At the r²SCAN+rVV10 level, H-terminated Ge(111) (one H per top Ge atom) with 4.8 H per nm² replaced by Br (cell area 1.25 nm²) (remark: this method missed its lab check on level shifts) shows a highest occupied level of the slab's upper half (relative to vacuum) of -5.61 eV and a lowest unoccupied level of the slab's upper half (relative to vacuum) of -4.84 eV.
According to r²SCAN+rVV10, initially clean Si(100)-p(2×2) with buckled dimers after adsorption of 0.8 S atoms per nm² (cell area 1.18 nm²) (remark: this method missed its lab check on level shifts) has a highest occupied level of the slab's upper half (relative to vacuum) of -5.40 eV and a lowest unoccupied level of the slab's upper half (relative to vacuum) of -4.87 eV.
According to r²SCAN+rVV10, GaN(101̄0) from a bare start, with 4.1 N per nm² substituted, each by 3 Br (cell area 0.99 nm²) (remark: a rebuilt layer, which a real surface needn't reach) has a highest occupied level of the slab's upper half (relative to vacuum) of -6.82 eV and a lowest unoccupied level of the slab's upper half (relative to vacuum) of -4.20 eV.